- LiSmCu2P2 [P-3m1]: r2SCAN phosphorus electric field gradient (EFG) asymmetry parameter 0.00
- Sc4CuC2Sb [P-6m2, hexagonal]: r2SCAN imaginary part of the interband dielectric function at 3 eV 10, imaginary part of the interband dielectric function at 5 eV 6.4
- Fr2TaF7 [C2/c, monoclinic]: r2SCAN cell volume per atom 19.8 Å³/atom
- RbRuO4 [I41/a]: r2SCAN Rb 4p electron count per atom (filled states) 6.0, centroid of the occupied Rb 4p PDOS (E_VBM = 0) -9.94 eV, Ru 4d electron count per atom (filled states) 5.2, centroid of the occupied Ru 4d PDOS (E_VBM = 0) -6.78 eV, O 2p electron count per atom (filled states) 4.7, centroid of the occupied O 2p PDOS (E_VBM = 0) -4.04 eV
- La2CoPdO6 [P21/c]: r2SCAN+U average QTAIM charge of La 2.17 e, average QTAIM charge of Co 1.44 e, average QTAIM charge of Pd 1.40 e, average QTAIM charge of O -1.20 e
- La2Pt3Cu [Fmmm, orthorhombic]: r2SCAN average QTAIM charge of La 1.69 e, average QTAIM charge of Pt -1.08 e, average QTAIM charge of Cu -0.16 e
- Pd2AgZn5 [I4/mmm, tetragonal]: r2SCAN PDOS(EF) of palladium 4d orbitals per eV per atom of Pd 0.19, PDOS(EF) of silver 4d orbitals per eV per atom of Ag 0.040, PDOS(EF) of zinc 3d orbitals per eV per atom of Zn 0.006
- Ti4C2PS [P-6m2, hexagonal]: r2SCAN (remark: metallic, and in good metals electrons carry most of the heat) electronic contribution to the thermal conductivity at 300 K (Wiedemann–Franz law) 28 W/(m·K), bulk modulus divided by modulus of rigidity 1.36, longitudinal sound velocity vL 9.08 km/s, speed of sound (transverse waves) 5.53 km/s, average elastic wave velocity vm 6.11 km/s, Debye temperature θD 784 K, minimum phonon thermal conductivity 2.1 W/(m·K)
- CeBi3S6 [P21/m]: r2SCAN+rVV10 hull distance 5 meV/atom, atomisation energy per atom 3.99 eV atom⁻¹, density 6.19 g/cm^3, formation enthalpy with spin-orbit coupling -0.844 eV atom⁻¹
- Li2Al2CrSbO8 [Cm]: r2SCAN+U Vzz at the Cr nucleus -5.10 ×10²¹ V/m², chromium electric field gradient (EFG) asymmetry parameter 0.22, modulus of the chromium nuclear quadrupole coupling e²Qq/h 18.5 MHz, maximum chromium nuclear quadrupole resonance (NQR) frequency 9.32 MHz
- Rb2AgBrF8 [Immm, orthorhombic]: r2SCAN shifted to the HSE06 gap direct absorption onset at α = 1 μm⁻¹ 4.72 eV, calculated energy difference ΔE (absorption onset minus band gap) 1.87 eV, direct absorption onset at α = 10 μm⁻¹ 4.79 eV, α at 589 nm (direct transitions only) 0.00 per μm, maximum theoretical PV efficiency for a 0.5-micrometer-thick absorber (direct absorption only) 0.1 %
- ScZr2Fe9 [R-3m]: r2SCAN PDOS(EF) of scandium 3d orbitals per eV per atom of Sc 0.39, PDOS(EF) of zirconium 4d orbitals per eV per atom of Zr 0.41, PDOS(EF) of iron 3d orbitals per eV per atom of Fe 0.39
- BaGaO(BO3) [Pccn, orthorhombic]: r2SCAN modulus of the gallium nuclear quadrupole coupling e²Qq/h 11.9 MHz, maximum gallium nuclear quadrupole resonance (NQR) frequency 6.27 MHz, Vzz at the B nucleus 2.53 ×10²¹ V/m², boron electric field gradient (EFG) asymmetry parameter 0.30, modulus of the boron nuclear quadrupole coupling e²Qq/h 2.48 MHz, maximum boron nuclear quadrupole resonance (NQR) frequency 1.26 MHz
- Mg4IrGa [I4/mcm]: r2SCAN cell volume per atom 19.2 Å³/atom
- Tl2YBiSe4 [P2/m, monoclinic]: r2SCAN+rVV10 mean atoms-in-molecules (AIM) basin volume for Tl 30.5 Å^3, mean atoms-in-molecules (AIM) basin volume for Y 15.5 Å^3, mean atoms-in-molecules (AIM) basin volume for Bi 23.6 Å^3, mean atoms-in-molecules (AIM) basin volume for Se 33.1 Å^3
- NiSn3(PO4)4 [Pm, monoclinic]: r2SCAN+U shifted to the HSE06 gap refractive index at 589 nm for light polarized at 14° to a 1.85, 589 nm refractive index for polarization 14° off the c-axis 1.86, refractive index nb at 589 nm 1.88